At the GGA-PBEsol level, the (010) surface of WPtNi (Imm2) (3.8 Å film) shows a workfunction of 5.34 eV.

According to rev-vdW-DF2, a (001)-oriented epsilon-FeSi surface (P213, cubic) (slab thickness = 8.9 Å) (remark: doubtful) has a workfunction of 4.81 eV.

According to GGA-PBE, an isolated sheet of MoTe2 has a workfunction of 4.55 eV.

At the GGA-PBE level, a (11-20) thin film of ordered Cd0.5Zn0.5 (thickness ≈ 9 Å, In substituted for the outermost Cd) (remark: doubtful) shows a workfunction of 4.10 eV.

According to GGA-PBE, a (100)-oriented FeB-type TiSi surface (slab thickness = 9.7 Å) has a workfunction of 2.96 eV.

At the r2SCAN meta-GGA level, a (001)-oriented rock-salt HfN surface (slab thickness = 6.8 Å) shows a workfunction of 2.12 eV. Measurements on HfN (Fm-3m) find a work function of 3.7 eV.

At the r2SCAN meta-GGA level, an isolated sheet of YNbSe4 (P2/m, monoclinic) (layer count 2) shows a workfunction of 5.92 eV.

At the DFT-LDA level, an isolated sheet of Bi3Se4 (R-3m, rhombohedral) (number of layers: 1) shows a workfunction of 4.80 eV.

At the GGA-PBEsol level, the (11-20) surface of GaVC2 (R3m) (4.9 Å film) shows a workfunction of 4.12 eV.

At the GGA-PBEsol level, a (100)-oriented NbReGe4 surface (C2/m, monoclinic) (slab thickness = 12.4 Å) shows a workfunction of 4.86 eV.

At the GGA-PBE level, a sheet of HfZrS3Te (Cm) (2 layers) (remark: doubtful) shows a workfunction of 5.06 eV.

According to r2SCAN meta-GGA, a (100) thin film of TaAsP (roughly 12 angstroms thick, using the ordered phase's crystallographic axes, outermost arsenic atoms replaced by antimony) has a workfunction of 4.74 eV.

According to GGA-PBEsol, Br substituting for S in a sheet of HfTiS2Se2 (under -1.6% of biaxial strain in its plane, 25% Br) (remark: doubtful) has a workfunction of 5.14 eV.

According to GGA-PBE, the (100) surface of HfNi2Si2 (I4/mmm) (7.4 Å film) has a workfunction of 4.44 eV.

At the vdW-DF-cx level, a (111) film of TiPt3 (about 9 Å thick) shows a workfunction of 5.31 eV.

At the GGA-PBE level, a (100)-oriented CoNiSi4 surface (Pmmn, orthorhombic) (slab thickness = 7.5 Å) shows a workfunction of 4.98 eV.

According to rev-vdW-DF2, a sheet of GeSb2SeTe3 (R3m) (2 layers) (remark: doubtful) has a workfunction of 5.24 eV.

According to PBE+D3(BJ), a (11-20)-oriented Li5Al4 surface (P-3m1, trigonal) (slab thickness = 8.9 Å) has a workfunction of 3.91 eV.

At the GGA-PBEsol level, a neutral Sb antisite on the Cd site in a sheet of Cd2SbPS6 (30-atom host supercell) (remark: doubtful) shows a workfunction of 4.77 eV.

At the GGA-PBE level, a (010)-oriented ordered Ta0.5Nb0.5P2 surface (Cm, monoclinic) (slab thickness = 4.9 Å) shows a workfunction of 4.24 eV.

According to GGA-PBEsol, a (010) film of Sc2Pt3Si2 (about 9 Å thick) has a workfunction of 3.80 eV.

At the GGA-PBEsol level, a (001)-oriented CoPdGe2 surface (P21, monoclinic) (slab thickness = 4.9 Å) shows a workfunction of 4.68 eV.

According to GGA-PBE, the (110) surface of Sc2BC2 (I4/mmm) (9.4 Å film) has a workfunction of 3.28 eV.

At the GGA-PBEsol level, a (11-20) thin film of Ag (thickness ≈ 7 Å, In substituted for the outermost Ag) shows a workfunction of 4.17 eV.